First-principles data

crystal  symmetry  theory  remark  net magnetization [Bohr magnetons per atom]
Zr2MnCo4Sn  I4_1/amd, no. 141  DFT-PBE  -  0.9
TlPbO2Cl  C2/m, no. 12  DFT-HSE06  -  0.0
cubic K2LiAlF6  -  r2SCAN+rVV10  -  0.0
TiNb2Fe3C  I4_1/amd, no. 141  DFT-r2SCAN  -  0.8
Sc2Zr3Sb4  P63/mcm  DFT-r2SCAN  -  0.1
TaMoCN  Pmm2, no. 25  r2SCAN+rVV10  -  0.0
CsNaSe  P4/nmm, no. 129  r2SCAN+rVV10  -  0.0
Fe2SiN3  Cmc2_1, no. 36  DFT-r2SCAN  -  0.0
ZrTi2N3I3  P21/m  r2SCAN+rVV10  -  0.0
beta-ZrSi  Cmcm  DFT-r2SCAN  -  0.0
Ba2ZnB6O12  R-3  DFT-r2SCAN  -  0.0
Cs4SnF6  C2, no. 5  r2SCAN+rVV10  -  0.0
Ba2ScNbO6  P-3m1, no. 164  DFT-r2SCAN  -  0.0
sodium tetrafluoroborate  P6_222, no. 180  DFT-r2SCAN  -  0.0
Rb2Cr3O6  P-31m  r2SCAN+U  the magnetic order is undecided  0.7
Th4SnI4  Ibam, no. 72  r2SCAN+rVV10  -  0.0
Sc2Ni2SnTe  R3m, no. 160  DFT-PBE  -  0.0
PtPb2  I4/mcm  r2SCAN+rVV10  -  0.0
lithium orthosilicate  P-43n, no. 218  DFT-HSE06  -  0.0
SrTi2OF5  I4mm  DFT-r2SCAN  -  0.0
ThAsTe  I4/mmm, no. 139  DFT-PBE  -  0.0
SrRhSi  P4/nmm, no. 129  DFT-PBE  -  0.0
K3Sc(PO4)2  P-3  r2SCAN+rVV10  -  0.0
double perovskite Ba2EuBiO6  C2/m, no. 12  DFT-r2SCAN  -  0.0